{"formula": "Ag2HgGeSe2Te2", "sg": "Fmm2", "case": "under uniaxial strain of -1.5% in the [100] direction", "xc": "SG4", "volume [Å³ per atom]": 28.3}
{"formula": "TiMnTe4", "sg": "P-3m1", "case": "+1.5% shear deformation between [11-20] and [0001]", "xc": "DFT-HSE06", "calculated electronic band gap [eV]": 0.00}
{"formula": "La3AuGa2", "sg": "P4/mmm", "case": "-2.25% (001) biaxial strain", "xc": "r2SCAN+rVV10", "volume [Å³ per atom]": 26.0}
{"formula": "BaSrBi10", "sg": "C2/m", "case": "+6.75% shear deformation between [010] and [100]", "xc": "vdW-DF-cx", "calculated electronic band gap [eV]": 0.00}
{"formula": "Cs4Cu4TeSe3", "sg": "Cm", "xc": "MS-B86bl", "remark": "doubtful: it includes the strain energy of another functional's geometry", "formation enthalpy [eV atom⁻¹]": -0.70}
{"formula": "hexagonal CrSi2", "case": "under uniaxial strain of +1.5% in the [11-20] direction", "xc": "DFT-PBEsol", "lowest zone-center optical phonon frequency (negative if imaginary) [cm-1]": 203.5}
{"formula": "CaAg2Ga4", "sg": "I4/mmm", "xc": "DFT-HSE06", "calculated electronic band gap [eV]": 0.00}
{"formula": "Ca5B3O9F", "sg": "Cm", "case": "under uniaxial strain of -0.75% in the [010] direction", "xc": "DFT-PBEsol", "remark": "without LO-TO splitting", "highest phonon wavenumber at q = 0 (without LO–TO splitting) [cm-1]": 1329}